When fluorinated α-Al2O3(0001) (15.3 bridging F/nm²) with adsorbed Cl2 (molecular adsorption, coverage 0.73 nm⁻²) is calculated with r2SCAN+rVV10, the nearest nonbonded approach of adsorbate Cl to surface F is 3.21 Å and the largest Cl-Cl bond length change, adsorbed minus free molecule is 0.001 Å.